First-principles data

We ran r2SCAN+U on Sr3Mn2FeO9 (space group P-3m1, #164) and found that its nearest-neighbour bond length d(Mn–O) is 1.87 angstrom, its nearest-neighbour bond length d(Fe–O) is 1.98 angstrom and its nearest-neighbour bond length d(Sr–O) is 2.72 angstrom. We ran DFT (r2SCAN) on ZrNi2Si3 (space group I4/mmm, #139) and found that its nearest-neighbour bond length d(Ni–Si) is 2.21 angstrom and its nearest-neighbour bond length d(Zr–Si) is 2.88 angstrom. We ran DFT (r2SCAN) on Sc2Rh2Ga (space group Immm, #71) and found that its nearest-neighbour bond length d(Rh–Ga) is 2.51 angstrom and its nearest-neighbour bond length d(Sc–Rh) is 2.71 angstrom. We ran DFT (r2SCAN) on V2RhIr5 (space group Amm2, #38) and found that its nearest-neighbour bond length d(V–Ir) is 2.66 angstrom and its nearest-neighbour bond length d(V–Rh) is 2.66 angstrom. When SrInMoF6 (space group P-31c) is calculated with r2SCAN+U, the nearest-neighbour bond length d(Mo–F) is 2.07 angstrom, the nearest-neighbour bond length d(Sr–F) is 2.44 angstrom and the nearest-neighbour bond length d(In–F) is 2.71 angstrom. When Li3NbO4 (space group C2/m, #12) is calculated with DFT (r2SCAN), the nearest-neighbour bond length d(Nb–O) is 1.93 angstrom and the nearest-neighbour bond length d(Li–O) is 1.99 angstrom. When Ba2CaAs2 (space group P21/c) is calculated with r2SCAN+rVV10, the nearest-neighbour bond length d(Ca–As) is 2.84 angstrom and the nearest-neighbour bond length d(Ba–As) is 3.25 angstrom. When Na2Hg(CO3)2 (space group R-3) is calculated with DFT (r2SCAN), the nearest-neighbour bond length d(C–O) is 1.29 angstrom, the nearest-neighbour bond length d(Na–O) is 2.30 angstrom and the nearest-neighbour bond length d(Hg–O) is 2.37 angstrom.